*Al(CH₃)₂ClI + *ScI₂ → *Al(CH₃)ClI + *Sc(CH₃)I₂ on the mixed Al/Sc-terminated Al₃Sc(111) surface
functional: harmonic transition-state theory on RPBE//rev-vdW-DF2
remark: close to its periodic image, so may depend on the cell's size; the barrier may be too low, as DFT didn't follow the whole path; a lower minimum lies just before the saddle; only an estimate, as no saddle converged
log10 of the forward rate constant in s⁻¹ (200 °C, per site at unit coverages): 0.6
log10 of the forward rate constant in s⁻¹ (300 °C, per site at unit coverages): 2.7
log10 of the forward rate constant in s⁻¹ (400 °C, per site at unit coverages): 4.2

reaction Mo(PhEt)* → Mo(cyclo[C(CHCH3)CHCHCHCHCH])* + H* on Mo(321), PhEt: ethylbenzene
functional: harmonic transition-state theory on RPBE//rev-vdW-DF2
remark: the barrier may be too low, as DFT didn't follow the whole path
log10 of the forward rate constant in s⁻¹ (200 °C): 12.5
log10 of the forward rate constant in s⁻¹ (300 °C): 12.7
log10 of the forward rate constant in s⁻¹ (400 °C): 12.8
log10 of the backward rate constant in s⁻¹ (300 °C, per site at unit coverages): 4.6

the reaction CCHC* → CHC* + C* on Ru(10-15)
functional: harmonic transition-state theory on optB88-vdW//rev-vdW-DF2
remark: the same calculation in rev-vdW-DF2 missed its lab check on barriers
log10 of the forward rate constant in s⁻¹ (200 °C): 3.6
log10 of the forward rate constant in s⁻¹ (300 °C): 5.4
log10 of the forward rate constant in s⁻¹ (400 °C): 6.6
log10 of the backward rate constant in s⁻¹ (300 °C, per site at unit coverages): -1.3

surface reaction Al(CH₃CH(CH₂)CH₃)2(ads) + RhCl₃(ads) → Al(CH₃CH(CH₂)CH₃)2Cl(ads) + RhCl₂(ads) on Al/Rh-terminated RhAl(110)
functional: harmonic transition-state theory on r2SCAN+rVV10//rev-vdW-DF2
remark: the same calculation in rev-vdW-DF2 missed its lab check on barriers
log10 of the forward rate constant in s⁻¹ (200 °C, per site at unit coverages): 3.0
log10 of the forward rate constant in s⁻¹ (300 °C, per site at unit coverages): 4.8
log10 of the forward rate constant in s⁻¹ (400 °C, per site at unit coverages): 6.0

SiH₃OC(CH₃)(CHC(CH₃)(O))* → SiH₂OC(CH₃)(CHC(CH₃)(O))* + H* on Ir(111)
functional: harmonic transition-state theory on r2SCAN+rVV10//rev-vdW-DF2
remark: the same calculation in rev-vdW-DF2 missed its lab check on barriers; a lower, chelated state may have been missed; the barrier may be far too high, as the path may not begin at the reactant's lowest pose; it probably has a faster way to split; no saddle was found on the path; further bonds break past the saddle
log10 of the forward rate constant in s⁻¹ (200 °C): 4.8
log10 of the forward rate constant in s⁻¹ (300 °C): 6.6
log10 of the forward rate constant in s⁻¹ (400 °C): 7.8

reaction Ti(N(CH3)2)(NH2)* → Ti(HN(CH3)2)(NH)* on N/Ti-terminated TiN(100)
functional: harmonic transition-state theory on rev-vdW-DF2
remark: this method missed its lab check on barriers
log10 of the forward rate constant in s⁻¹ (200 °C): -7.9
log10 of the forward rate constant in s⁻¹ (300 °C): -4.0
log10 of the forward rate constant in s⁻¹ (400 °C): -1.3
log10 of the backward rate constant in s⁻¹ (300 °C): 5.4

CO* dissociation to C* and O* on Mo₅Si₃(110) terminated by Si
functional: harmonic transition-state theory on optB88-vdW//rev-vdW-DF2
remark: the same calculation in rev-vdW-DF2 missed its lab check on barriers; the surface itself rearranges; a much lower path may exist
log10 of the forward rate constant in s⁻¹ (200 °C): -8.8
log10 of the forward rate constant in s⁻¹ (300 °C): -5.2
log10 of the forward rate constant in s⁻¹ (400 °C): -2.7
log10 of the backward rate constant in s⁻¹ (300 °C, per site at unit coverages): -5.8
log10 of the reaction probability per collision from the gas (300 °C): -7.3

the reaction COH* → OH* + C* on Si-terminated tetragonal MoSi2(112)
functional: harmonic transition-state theory on r2SCAN+rVV10//rev-vdW-DF2
remark: the same calculation in rev-vdW-DF2 missed its lab check on barriers
log10 of the forward rate constant in s⁻¹ (200 °C): 0.2
log10 of the forward rate constant in s⁻¹ (300 °C): 2.4
log10 of the forward rate constant in s⁻¹ (400 °C): 3.9

the reaction AlH2(N(CH3)2)* → AlH(N(CH3)2)* + H* on Al-terminated θ-CuAl2(001)
functional: harmonic transition-state theory on optB88-vdW//rev-vdW-DF2
remark: the same calculation in rev-vdW-DF2 missed its lab check on barriers
log10 of the forward rate constant in s⁻¹ (200 °C): 4.7
log10 of the forward rate constant in s⁻¹ (300 °C): 6.2
log10 of the forward rate constant in s⁻¹ (400 °C): 7.2
log10 of the backward rate constant in s⁻¹ (300 °C, per site at unit coverages): 6.8
log10 of the reaction probability per collision from the gas (300 °C): 0.0

TiI₃* → TiI₂* + I* on the Al-terminated Al₃Ti(110) surface
functional: harmonic transition-state theory on r2SCAN+rVV10//rev-vdW-DF2
remark: the same calculation in rev-vdW-DF2 missed its lab check on barriers
log10 of the forward rate constant in s⁻¹ (200 °C): 8.9
log10 of the forward rate constant in s⁻¹ (300 °C): 9.5
log10 of the forward rate constant in s⁻¹ (400 °C): 9.9
log10 of the backward rate constant in s⁻¹ (300 °C, per site at unit coverages): 10.4

reaction Ti(CH3)* → Ti* + CH3* on Si-terminated C49-TiSi2(021) (axes a < c < b)
functional: harmonic transition-state theory on optB88-vdW//rev-vdW-DF2
remark: the same calculation in rev-vdW-DF2 missed its lab check on barriers
log10 of the forward rate constant in s⁻¹ (200 °C): 0.9
log10 of the forward rate constant in s⁻¹ (300 °C): 3.0
log10 of the forward rate constant in s⁻¹ (400 °C): 4.4
log10 of the backward rate constant in s⁻¹ (300 °C, per site at unit coverages): 0.6

HCOOH* + I* → HCOO* + HI* on Cu(111)
functional: harmonic transition-state theory on rev-vdW-DF2
remark: this method missed its lab check on barriers
log10 of the forward rate constant in s⁻¹ (200 °C, per site at unit coverages): 1.5
log10 of the forward rate constant in s⁻¹ (300 °C, per site at unit coverages): 3.4
log10 of the forward rate constant in s⁻¹ (400 °C, per site at unit coverages): 4.7
log10 of the backward rate constant in s⁻¹ (300 °C, per site at unit coverages): 12.6

reaction cyclo[CH(SiH2)CHCHCHCH]* → cyclo[CH(SiH)CHCHCHCH]* + H* on Si-terminated ZrSi2(021) (axes c < a < b)
functional: harmonic transition-state theory on r2SCAN+rVV10//rev-vdW-DF2
remark: the same calculation in rev-vdW-DF2 missed its lab check on barriers
log10 of the forward rate constant in s⁻¹ (200 °C): 7.4
log10 of the forward rate constant in s⁻¹ (300 °C): 8.4
log10 of the forward rate constant in s⁻¹ (400 °C): 9.1
log10 of the backward rate constant in s⁻¹ (300 °C, per site at unit coverages): 5.6

dissociation of adsorbed RhF into adsorbed Rh and F on Rh(111)
functional: harmonic transition-state theory on optB88-vdW//rev-vdW-DF2
remark: the same calculation in rev-vdW-DF2 missed its lab check on barriers
log10 of the forward rate constant in s⁻¹ (200 °C): 5.3
log10 of the forward rate constant in s⁻¹ (300 °C): 6.6
log10 of the forward rate constant in s⁻¹ (400 °C): 7.5
log10 of the backward rate constant in s⁻¹ (300 °C, per site at unit coverages): 12.0

reaction Ti(CH3CH(CH2)CH3)CpCl2* → Ti(CH3C(CH2)CH3)CpCl2* + H* on Al-terminated γ-TiAl(110)
functional: harmonic transition-state theory on rev-vdW-DF2
remark: this method missed its lab check on barriers; the barrier may be too low, as DFT didn't follow the whole path; the barrier may be far too high, as the path may not begin at the reactant's lowest pose
log10 of the forward rate constant in s⁻¹ (200 °C): 3.5
log10 of the forward rate constant in s⁻¹ (300 °C): 5.1
log10 of the forward rate constant in s⁻¹ (400 °C): 6.3
log10 of the backward rate constant in s⁻¹ (300 °C, per site at unit coverages): 6.8

the reaction H2O* + F* → HF* + OH* on Co(0001)
functional: harmonic transition-state theory on RPBE//rev-vdW-DF2
log10 of the forward rate constant in s⁻¹ (200 °C, per site at unit coverages): 9.7
log10 of the forward rate constant in s⁻¹ (300 °C, per site at unit coverages): 10.0
log10 of the forward rate constant in s⁻¹ (400 °C, per site at unit coverages): 10.2
log10 of the backward rate constant in s⁻¹ (300 °C, per site at unit coverages): 10.1

the reaction SiClF2* → SiF2* + Cl* on Ni/Si-terminated NiSi(111)
functional: harmonic transition-state theory on r2SCAN+rVV10//rev-vdW-DF2
remark: the same calculation in rev-vdW-DF2 missed its lab check on barriers
log10 of the forward rate constant in s⁻¹ (200 °C): 10.0
log10 of the forward rate constant in s⁻¹ (300 °C): 10.5
log10 of the forward rate constant in s⁻¹ (400 °C): 10.9
log10 of the backward rate constant in s⁻¹ (300 °C, per site at unit coverages): 5.8

surface reaction CHOH_ads → CH_ads + OH_ads at the Si/Ti-terminated (0001) surface of Ti₅Si₃
functional: harmonic transition-state theory on optB88-vdW//rev-vdW-DF2
remark: the same calculation in rev-vdW-DF2 missed its lab check on barriers; the program warned about an electronic state
log10 of the forward rate constant in s⁻¹ (200 °C): 12.6
log10 of the forward rate constant in s⁻¹ (300 °C): 12.7
log10 of the forward rate constant in s⁻¹ (400 °C): 12.8
log10 of the backward rate constant in s⁻¹ (300 °C, per site at unit coverages): -9.5

surface reaction Co(CH₂CHCH₂)(CO)_ads → Co(CO)_ads + CH₂CHCH₂_ads at the Co/Si-terminated (110) surface of CoSi₂
functional: harmonic transition-state theory on optB88-vdW//rev-vdW-DF2
remark: the same calculation in rev-vdW-DF2 missed its lab check on barriers; a much lower path may exist
log10 of the forward rate constant in s⁻¹ (200 °C): -1.1
log10 of the forward rate constant in s⁻¹ (300 °C): 1.3
log10 of the forward rate constant in s⁻¹ (400 °C): 2.9
log10 of the backward rate constant in s⁻¹ (300 °C, per site at unit coverages): -9.3

OH* → H* + O* on Si-terminated NiSi₂(111)
functional: harmonic transition-state theory on optB88-vdW//rev-vdW-DF2
remark: the same calculation in rev-vdW-DF2 missed its lab check on barriers
log10 of the forward rate constant in s⁻¹ (200 °C): -1.9
log10 of the forward rate constant in s⁻¹ (300 °C): 0.6
log10 of the forward rate constant in s⁻¹ (400 °C): 2.4
log10 of the backward rate constant in s⁻¹ (300 °C, per site at unit coverages): 6.1

reaction SiC* → C* + Si* on Si-terminated PtSi(011) (axes b < a < c)
functional: harmonic transition-state theory on optB88-vdW//rev-vdW-DF2
remark: the same calculation in rev-vdW-DF2 missed its lab check on barriers
log10 of the forward rate constant in s⁻¹ (200 °C): 0.1
log10 of the forward rate constant in s⁻¹ (300 °C): 2.4
log10 of the forward rate constant in s⁻¹ (400 °C): 4.1
log10 of the backward rate constant in s⁻¹ (300 °C, per site at unit coverages): 9.7

dissociation of adsorbed CH₃N into adsorbed CH₃ and N on the Al/Ir-terminated IrAl(110) surface
functional: harmonic transition-state theory on rev-vdW-DF2
remark: this method missed its lab check on barriers
log10 of the forward rate constant in s⁻¹ (200 °C): -6.5
log10 of the forward rate constant in s⁻¹ (300 °C): -3.0
log10 of the forward rate constant in s⁻¹ (400 °C): -0.6
log10 of the backward rate constant in s⁻¹ (300 °C, per site at unit coverages): 0.5

transfer of one hydrogen atom from SiHCl₃* to the surface, leaving SiCl₃*, on O-modified CoSi(100) (Co/Si-terminated, 7.7 preadsorbed O/nm²), supercell area of 1.17 nm²
functional: harmonic transition-state theory on RPBE//rev-vdW-DF2
remark: the surface itself rearranges; the layer rearranges into a lower form than its reference; an adsorbed state may be short-lived; it may split as it lands; the layer has a lower arrangement that the search missed; counts from the reactant's rearranged layer; the barrier may be too low, as DFT didn't follow the whole path; the reactant is unbound in this method, so this means little
log10 of the forward rate constant in s⁻¹ (200 °C): 5.2
log10 of the forward rate constant in s⁻¹ (300 °C): 6.5
log10 of the forward rate constant in s⁻¹ (400 °C): 7.3

Si₃H₈* → SiH₃SiH₂* + SiH₃* on Si-terminated NbSi₂(101̄2)
functional: harmonic transition-state theory on RPBE//rev-vdW-DF2
remark: it probably has a faster way to split; no saddle was found on the path
log10 of the forward rate constant in s⁻¹ (200 °C): 12.9
log10 of the forward rate constant in s⁻¹ (300 °C): 13.0
log10 of the forward rate constant in s⁻¹ (400 °C): 13.1
log10 of the backward rate constant in s⁻¹ (300 °C, per site at unit coverages): 5.4
log10 of the reaction probability per collision from the gas (300 °C): -4.5

surface reaction CH₃NC(CH₃)NC_ads → CH₃CNCH₃_ads + CN_ads at the Al/Ni-terminated (110) surface of NiAl
functional: harmonic transition-state theory on rev-vdW-DF2
remark: this method missed its lab check on barriers
log10 of the forward rate constant in s⁻¹ (200 °C): 5.1
log10 of the forward rate constant in s⁻¹ (300 °C): 6.4
log10 of the forward rate constant in s⁻¹ (400 °C): 7.3
log10 of the backward rate constant in s⁻¹ (300 °C, per site at unit coverages): 6.8

NH₃* → NH₂* + H* step on the Ni-terminated δ-Ni₂Si(100) slab (axes b < a < c)
functional: harmonic transition-state theory on r2SCAN+rVV10//rev-vdW-DF2
remark: the same calculation in rev-vdW-DF2 missed its lab check on barriers
log10 of the forward rate constant in s⁻¹ (200 °C): -2.6
log10 of the forward rate constant in s⁻¹ (300 °C): 0.0
log10 of the forward rate constant in s⁻¹ (400 °C): 1.7
log10 of the backward rate constant in s⁻¹ (300 °C, per site at unit coverages): 0.8
log10 of the reaction probability per collision from the gas (300 °C): -4.0

dissociation of adsorbed CH₃CCH₂ into adsorbed CH₂CCH₂ and H on Mo/N-terminated β-Mo₂N(001)
functional: harmonic transition-state theory on r2SCAN+rVV10//rev-vdW-DF2
remark: the same calculation in rev-vdW-DF2 missed its lab check on barriers
log10 of the forward rate constant in s⁻¹ (200 °C): 11.2
log10 of the forward rate constant in s⁻¹ (300 °C): 11.5
log10 of the forward rate constant in s⁻¹ (400 °C): 11.8
log10 of the backward rate constant in s⁻¹ (300 °C, per site at unit coverages): 6.6

CHC* → C2* + H* on Si-terminated TiSi(210) (b < c < a)
functional: harmonic transition-state theory on r2SCAN+rVV10//rev-vdW-DF2
remark: the same calculation in rev-vdW-DF2 missed its lab check on barriers
log10 of the forward rate constant in s⁻¹ (200 °C): 1.7
log10 of the forward rate constant in s⁻¹ (300 °C): 3.7
log10 of the forward rate constant in s⁻¹ (400 °C): 5.1
log10 of the backward rate constant in s⁻¹ (300 °C, per site at unit coverages): 7.1

reaction Ru(dmbd)(CO)2* → Ru(CO)2* + dmbd* on Al-terminated RuAl(100), dmbd: 2,3-dimethylbutadiene
functional: harmonic transition-state theory on rev-vdW-DF2
remark: this method missed its lab check on barriers; the saddle is mainly another motion than the bond's breaking
log10 of the forward rate constant in s⁻¹ (200 °C): 4.6
log10 of the forward rate constant in s⁻¹ (300 °C): 6.0
log10 of the forward rate constant in s⁻¹ (400 °C): 7.0
log10 of the backward rate constant in s⁻¹ (300 °C, per site at unit coverages): -0.8

the reaction CH3CCCCH2* → CH2CCCCH2* + H* on Ru/Si-terminated CsCl-type RuSi(110)
functional: harmonic transition-state theory on rev-vdW-DF2
remark: this method missed its lab check on barriers
log10 of the forward rate constant in s⁻¹ (200 °C): 5.7
log10 of the forward rate constant in s⁻¹ (300 °C): 6.9
log10 of the forward rate constant in s⁻¹ (400 °C): 7.8
log10 of the backward rate constant in s⁻¹ (300 °C, per site at unit coverages): 8.2

AlH(CH₃)₂Br* → AlH(CH₃)₂* + Br* on the Al-terminated Al₃Ta(110) surface
functional: harmonic transition-state theory on r2SCAN+rVV10//rev-vdW-DF2
remark: the same calculation in rev-vdW-DF2 missed its lab check on barriers; the barrier may be too low, as DFT didn't follow the whole path
log10 of the forward rate constant in s⁻¹ (200 °C): 7.5
log10 of the forward rate constant in s⁻¹ (300 °C): 8.2
log10 of the forward rate constant in s⁻¹ (400 °C): 8.7
log10 of the backward rate constant in s⁻¹ (300 °C, per site at unit coverages): 5.5

CHOH* dissociation to COH* + H* at the (110) surface of tungsten
functional: harmonic transition-state theory on RPBE//rev-vdW-DF2
log10 of the forward rate constant in s⁻¹ (200 °C): 13.0
log10 of the forward rate constant in s⁻¹ (300 °C): 13.0
log10 of the forward rate constant in s⁻¹ (400 °C): 13.0
log10 of the backward rate constant in s⁻¹ (300 °C, per site at unit coverages): 3.3